Compound & Space group & System & Functional & Remark & Result \\
\hline
ZrTa$_4$C$_5$ & R$\bar{3}$m & - & r2SCAN+SOC & - & density of states within about 0.4 eV of the Fermi level 0.283 states/eV per atom \\
KCu$_4$S$_3$ & P4/mmm & phosphorus incorporated on the sulfur sublattice (8-fold site), on 1 of 12 sublattice sites & PBEsol & - & density of states within about 0.4 eV of the Fermi level 0.397 states/eV per atom \\
NiCuAl & P3m1 & neutral nitrogen interstitial, supercell size: 27 atoms & optB88-vdW & - & density of states within about 0.4 eV of the Fermi level 0.557 states/eV per atom \\
fluorite-type LaH2 & Fm-3m & neutral La vacancy, 48-atom cell & r²SCAN & - & density of states within about 0.4 eV of the Fermi level 0.286 states/eV per atom \\
VTi3Si4 & Pmmm & Hf substituting for Ti (site 3 of 3), 1 in 12 & r²SCAN & - & density of states within about 0.4 eV of the Fermi level 0.573 states/eV per atom \\
HfZr$_3$N$_4$ & Cmmm & bismuth incorporated on the hafnium sublattice, on 1 of 4 sublattice sites & r²SCAN & - & density of states within about 0.4 eV of the Fermi level 0.314 states/eV per atom \\
LuFeNiB$_2$C & I$\bar{4}$m2 & - & LDA & doubtful & density of states within about 0.4 eV of the Fermi level 0.635 states/eV per atom; spin polarisation near the Fermi level -26.17 % \\
rock-salt InP & Fm-3m & neutral In vacancy, 32-atom cell & r2SCAN+rVV10 & - & density of states within about 0.4 eV of the Fermi level 0.500 states/eV per atom \\
G-phase MnAl$_{12}$ & - & nickel incorporated on the aluminum sublattice, on 1 of 24 sublattice sites & LDA & - & density of states within about 0.4 eV of the Fermi level 0.397 states/eV per atom \\
ZrTiN$_2$ & P2/m & hafnium incorporated on the zirconium sublattice (site 3 of 3), dopant: Hf, 12.5% & r2SCAN+rVV10+SOC & - & density of states within about 0.4 eV of the Fermi level 0.361 states/eV per atom \\
Fe$_2$Pt$_3$Ni$_3$ & P4mm & - & vdW-DF-cx & - & density of states within about 0.4 eV of the Fermi level 0.958 states/eV per atom; spin polarisation near the Fermi level -47.85 %; largest spin moment on one atom 3.070 μB \\
cubic Nb$_3$Sn & - & - & LDA & - & density of states within about 0.4 eV of the Fermi level 1.160 states/eV per atom \\
AuAg$_9$In$_2$ & P4/mmm & - & r²SCAN & - & density of states within about 0.4 eV of the Fermi level 0.283 states/eV per atom \\
Ti$_3$Fe$_5$ & Im$\bar{3}$m & - & PBE & - & density of states within about 0.4 eV of the Fermi level 0.676 states/eV per atom; spin polarisation near the Fermi level 21.28 %; largest spin moment on one atom 2.411 μB \\
In$_2$GaN$_2$As & C2 & - & PBE & - & density of states within about 0.4 eV of the Fermi level 0.159 states/eV per atom \\
GaAlNAs & R3m & neutral Ga vacancy, 28-atom cell & PBEsol & - & density of states within about 0.4 eV of the Fermi level 0.176 states/eV per atom \\